Calculated properties

## Y4RhNi (C2/c), (001) surface, 5.0 Å film
SOGGA results
density of states within about 0.2 eV of the Fermi level: 1.024 states/eV per atom

## monoclinic Sn2InSbTe5 (#4)
HSE results
remark: doubtful: the k-points may have missed a band edge, or a crossing of bands
hole mass (harmonic mean over directions): 0.401 m_e

## tetragonal Hf2Au3(0 0 1) surface (#129), 14.9 Å thin film
GGA-PBEsol results
work function: 3.98 eV

## cubic ScPtAgIn(1 1 0) surface (#216), 9.3 Å thin film
HSE results
work function: 4.11 eV

## monoclinic CoPTe(0 1 0) surface (#14), 14.4 Å thin film
GGA-PBEsol results
surface energy: 1.23 J/m2

## tetragonal Mn3Co4Pt (#115), Ga_{Co} (site 3 of 3), 1/16 substitution
PET-OMat-S (machine-learned potential) results
substitution energy: -0.64 eV

## trigonal ordered Mg2Sn1.5Ge1.5O8 (#156), V_{O}[0] (next to 2 Ge and 1 Mg), relative to the pure elements, supercell of 26 atoms
HSE results
remark: doubtful: it includes the strain energy of another functional's geometry
formation energy: 4.19 eV

## hexagonal V2Fe3Si (#194)
MACE-MPA-0 (machine-learned potential) results
formation energy: -0.34 eV/atom

## 4H-Ge (#194), Re_{Ge} (site 2 of 2), 1/32 substitution
GGA-PBEsol results
remark: doubtful: the moment doesn't fit the electron count, so bands are partly filled on this k-mesh
net spin moment of the cell: 0.669 μB
largest spin moment on one atom: 0.401 μB

## WTiO4 (I41md)
HSE results
remark: doubtful: it includes the strain energy of another functional's geometry
formation energy: -2.39 eV/atom

## rhombohedral CaY3Al8 (#160)
GGA-PBEsol results
density of states within about 0.4 eV of the Fermi level: 0.542 states/eV per atom

## Y8Ti, (100) surface slab, around 10 Å thick, {110} surface in the parent cubic setting, substitutional Sc on the outermost Y sites
v2-sregTM results
density of states within about 0.2 eV of the Fermi level: 2.002 states/eV per atom

## CoPt2Pd2 (I4/mmm)
PET-OMat-S (machine-learned potential) results
volume: 14.6 Å³/atom

## tetragonal LaRhAsF(1 0 0) surface (#129), 12.0 Å thin film
AM05 results
remark: doubtful: it includes the strain energy of another functional's geometry
surface energy: 1.03 J/m2

## Ca2CrTaO6 (C2/m), Pb substituting for Cr, 1 in 4
N12 results
remark: not the ground state; doubtful: it includes the strain energy of another functional's geometry
substitution energy: 4.87 eV

## trigonal La3CoGa3Ge2 (#157), Ga_{La}[0], 27-site supercell
PBEsol+DMFT results
largest lasting moment of a d shell in the paramagnet: 0.317 μB
largest instantaneous moment of a d shell: 1.492 μB